Computed values

Crystal & Symmetry & Case & Functional & Remark & Result \\
\hline
TaW$_7$ & Cmmm, No. 65 & - & GGA-PBEsol & - & elastic Debye temperature 361.3 K \\
GeS$_4$Sb$_2$ & I-4m2, No. 119 & at 1 GPa & r2SCAN+SOC & - & volume 22.7 Å³ per atom \\
GeSe & - & atomically thin sheet, -3% biaxial strain in its plane & GGA-PBE & - & lowest optical phonon at the zone centre (negative if imaginary) 72.84 cm⁻¹ \\
NaCrP2S7 & C2 & +2.4% biaxial strain in the (001) plane & GGA-PBE & - & volume 25.8 Å³ per atom \\
PdSe2 & Pa-3 & -1.5% biaxial strain in the (110) plane & LDA & - & density of states within about 0.4 eV of the Fermi level 0.574 states/eV per atom; energy relative to the unstrained cell 3.536 meV/atom; mean in-plane stress, positive in tension -1.873 GPa \\
Ge4SSeTe2 & - & atomically thin sheet & rev-vdW-DF2 & doubtful & electron effective mass 0.40 electron masses \\
CGe$_3$Si$_6$Sn$_2$ & P1, No. 1 & +3% biaxial strain in the (010) plane, other dimensions held & GGA-PBEsol & - & energy relative to the unstrained cell 21.75 meV/atom; mean in-plane stress, positive in tension 5.256 GPa \\
AgMo & Cmmm, No. 65 & - & PET-OMAD-S (machine-learned potential) & - & bulk modulus 194 GPa \\
O$_6$Pb$_2$TiZr & I4/m, No. 87 & - & GGA-PBEsol & - & hole mass (harmonic mean over directions) 0.659 m_e \\
AsSb$_6$SiZr$_{10}$ & P-31m, No. 162 & - & GGA-PBE & - & density of states within about 0.4 eV of the Fermi level 0.485 states/eV per atom \\
Si5GeN8 & Pm & +3% biaxial strain in the (001) plane, other dimensions held & GFN1-xTB (tight binding) & - & hole mass (harmonic mean over directions) 1.867 m_e; energy relative to the unstrained cell 26.09 meV/atom; mean in-plane stress, positive in tension 11.34 GPa \\
Li5F3Cl2 & R-3m & at 1.5 GPa & GGA-PBEsol & - & hole mass (harmonic mean over directions) 0.827 m_e \\
LuScAl2O6 & Imm2 & - & mBJ & - & electron effective mass 2.53 electron masses \\
Ti2CoPtSi2 & P21/m & +1.2% uniaxial strain along [100] & GGA-PBEsol & - & volume 13.6 Å³ per atom \\
AlAsBiP & Pmm2, No. 25 & - & GGA-PBE & - & formation energy -0.04 eV per atom \\
ordered Ge$_{0.5}$Si$_{0.5}$O$_2$ & C2, No. 5 & - & r2SCAN+D3(BJ) & - & electron effective mass 0.58 electron masses \\